DFT results

At the DD-RSH-CAM level, Hf on As's site in alpha-As2Te3 in C2/m (site 4i at 0.29 0 0.86) shows an E(+/0) - E$_{VBM}$ of 0.63 eV and a donor ionization energy (+/0) of 0.00 eV.